Computed values

Mg diffusing along the Σ7 (321) grain boundary with symmetric tilt about [-111] in face-centred cubic Al
functional: DFT-r2SCAN
remark: this method missed its lab check; may depend on the cell's width
E_m of the Mg interstitial/interstitialcy along [-111]: 0.97 eV
E_m of the Mg interstitial/interstitialcy along [1-45]: 0.97 eV

GB diffusion of Mg in bcc Mo (along the Σ5(310)[001] STGB)
functional: DFT-PBEsol
remark: the same calculation in r2SCAN missed its lab check; may depend on the cell's width
E_m of the Mg interstitial/interstitialcy along [001]: 0.98 eV
E_m of the Mg interstitial/interstitialcy along [1-30]: 0.98 eV